First-principles data

K3NaBe2F8 in P-3m1, trigonal by DFT-r2SCAN → V/N 13.7 A^3/atom